Simulation summary

Formula; Symmetry; Case; Theory; Remark; Result
NiB; Pnma; -; PBE; -; density of states N(E) averaged over approximately E_F ± 0.2 eV 0.398 states/eV per atom
beta′-AgZn; Pm-3m; -; r²SCAN; -; "density of states N(E) averaged over approximately E_F ± 0.2 eV 0.235 states/eV per atom; ⟨v_F⟩ 14.68 10⁵ m/s"
ZrHfN2; P4/mmm, No. 123; -; LDA; -; "density of states N(E) averaged over approximately E_F ± 0.2 eV 0.319 states/eV per atom; ⟨v_F⟩ 9.877 10⁵ m/s"
TiSSe; P3m1, No. 156; -; LDA; -; "density of states N(E) averaged over approximately E_F ± 0.2 eV 0.271 states/eV per atom; ⟨v_F⟩ 3.719 10⁵ m/s"
WSiC2; P63mc, No. 186; biaxially strained by +1.5% in the (0001) plane; PBE; -; "density of states N(E) averaged over approximately E_F ± 0.2 eV 0.476 states/eV per atom; energy difference ΔE with respect to the unstrained lattice 7.135 meV per atom; mean in-plane stress (negative in compression) 6.400 GPa"
NiPdCoMn; Pmmm, No. 47; biaxially strained by -0.5% in the (001) plane; LDA; -; "density of states N(E) averaged over approximately E_F ± 0.2 eV 1.446 states/eV per atom; spin polarization around the Fermi energy 4.45 %; maximum local spin moment 2.848 μB"
NiPtAu2; P-6m2; -; LDA (VWN); -; "density of states N(E) averaged over approximately E_F ± 0.2 eV 0.976 states/eV per atom; ⟨v_F⟩ 3.454 10⁵ m/s; spin polarization around the Fermi energy -48.44 %; maximum local spin moment 0.368 μB"
GaInTe2; C2/m, No. 12; -; PBE; doubtful: it relaxed to a cell whose proportions differ from the given one's by over 8%; "density of states N(E) averaged over approximately E_F ± 0.2 eV 0.458 states/eV per atom; ⟨v_F⟩ 8.215 10⁵ m/s"
L11 PtCu; R-3m; -1% uniaxial strain along [0001]; PBE; -; "density of states N(E) averaged over approximately E_F ± 0.2 eV 0.447 states/eV per atom; ⟨v_F⟩ 7.141 10⁵ m/s; energy difference ΔE with respect to the unstrained lattice 1.162 meV per atom; uniaxial stress (+ tensile, − compressive) -2.688 GPa"
mitrofanovite Pt3Te4; R-3m; -; LDA; -; density of states N(E) averaged over approximately E_F ± 0.2 eV 0.336 states/eV per atom
B20 nickel monosilicide; P213, No. 198; under uniaxial strain of +3.6% in the [111] direction, other dimensions fixed; PBEsol; -; "density of states N(E) averaged over approximately E_F ± 0.2 eV 0.360 states/eV per atom; energy difference ΔE with respect to the unstrained lattice 12.23 meV per atom; uniaxial stress (+ tensile, − compressive) 9.466 GPa"
NbV2TaSi4; Pmmm, No. 47; at p = 4 GPa; PW91; -; density of states N(E) averaged over approximately E_F ± 0.2 eV 0.623 states/eV per atom
hcp Rh; P63/mmc; -; PW91; -; "density of states N(E) averaged over approximately E_F ± 0.2 eV 1.748 states/eV per atom; ⟨v_F⟩ 3.893 10⁵ m/s"
Pb2GeSn; P-4m2, No. 115; -; SCAN; -; "density of states N(E) averaged over approximately E_F ± 0.2 eV 0.192 states/eV per atom; ⟨v_F⟩ 6.943 10⁵ m/s"
B2 cobalt aluminide; -; cell parameters taken from CoFe; PW91; -; "density of states N(E) averaged over approximately E_F ± 0.2 eV 0.435 states/eV per atom; ⟨v_F⟩ 3.106 10⁵ m/s; maximum local spin moment 0.000 μB"
Ti2NbVN4; Pmmm; -3% biaxial strain in the (001) plane; r²SCAN; -; "density of states N(E) averaged over approximately E_F ± 0.2 eV 0.536 states/eV per atom; energy difference ΔE with respect to the unstrained lattice 33.20 meV per atom; mean in-plane stress (negative in compression) -18.63 GPa"